ScGaN2 in R-3m, +2% uniaxial strain along [0001]
functional: TM
energy relative to the unstrained cell: 4.895 meV/atom
uniaxial stress, positive in tension: 7.710 GPa

Pb4CdSTe4 in R-3m, rhombohedral, +3% axial strain along [1-100] at fixed cross-section
functional: MACE-MPA-0 (machine-learned potential)
energy relative to the unstrained cell: 4.931 meV/atom
uniaxial stress, positive in tension: 1.506 GPa

tetradymite (Bi2Te2S), uniaxially strained by -3% along [11-20]
functional: r2SCAN+rVV10
energy relative to the unstrained cell: 5.897 meV/atom
uniaxial stress, positive in tension: -1.996 GPa

delafossite CuGaO2 in R-3m, +1% biaxial strain in the (10-10) plane
functional: PBEsol
energy relative to the unstrained cell: 2.658 meV/atom
mean in-plane stress, positive in tension: 3.848 GPa

YPt3P in P4mm, -3% biaxial strain in the (001) plane, other dimensions held
functional: PET-MAD-S 1.6 (machine-learned potential)
energy relative to the unstrained cell: 35.17 meV/atom
mean in-plane stress, positive in tension: -11.67 GPa

Li4AgCl5 in R3m, rhombohedral, uniaxially strained by -2% along [1-100]
functional: PBEsol
energy relative to the unstrained cell: 0.446 meV/atom
uniaxial stress, positive in tension: -0.324 GPa

Cs3KLi2P2 in Pm, monoclinic, +2.25% shear deformation between [001] and [010]
functional: r2SCAN
energy relative to the unstrained cell: 0.430 meV/atom
shear stress: 0.182 GPa

hexagonal InGaO3 in P63/mmc, -1.5% uniaxial strain along [11-20]
functional: PET-OMat-S (machine-learned potential)
energy relative to the unstrained cell: 1.451 meV/atom
uniaxial stress, positive in tension: -2.654 GPa

MgZn2In2Se6 in P1, triclinic, biaxial ε_∥ = -1%, (100) plane
functional: MACE-MPA-0 (machine-learned potential)
energy relative to the unstrained cell: 1.075 meV/atom
mean in-plane stress, positive in tension: -0.631 GPa

MgZr2Rh in P4mm, +0.5% uniaxial strain along [110]
functional: PET-OMAD-S (machine-learned potential)
energy relative to the unstrained cell: 0.288 meV/atom
uniaxial stress, positive in tension: 0.752 GPa

PtS in P4_2/mmc, tetragonal, biaxial ε_∥ = -1.6%, (110) plane
functional: GFN1-xTB (tight binding)
remark: doubtful: it relaxed to a cell whose proportions differ from the given one's by over 8%
energy relative to the unstrained cell: 2.841 meV/atom
mean in-plane stress, positive in tension: -1.531 GPa

LiSO3F in C2/m, monoclinic, biaxial ε_∥ = +1.5%, (001) plane
functional: rVV10
energy relative to the unstrained cell: 0.944 meV/atom
mean in-plane stress, positive in tension: 0.777 GPa

SrAgSi3 in I4mm, tetragonal, biaxial ε_∥ = +1.2%, (110) plane
functional: PET-MAD-S 1.6 (machine-learned potential)
energy relative to the unstrained cell: 1.783 meV/atom
mean in-plane stress, positive in tension: 1.210 GPa

Ag2HgSnS3Se in Cm, monoclinic, uniaxially strained by +2% along [010]
functional: r2SCAN
energy relative to the unstrained cell: 1.280 meV/atom
uniaxial stress, positive in tension: 0.805 GPa

GaAl2PAs2 in P3m1, +1.2% biaxial strain in the (0001) plane
functional: PBEsol+D3
energy relative to the unstrained cell: 3.294 meV/atom
mean in-plane stress, positive in tension: 2.001 GPa

Cs2CdS2 in Ibam, orthorhombic, +1.6% biaxial (010) strain at constant perpendicular cell length
functional: MACE-MPA-0 (machine-learned potential)
energy relative to the unstrained cell: 2.708 meV/atom
mean in-plane stress, positive in tension: 0.723 GPa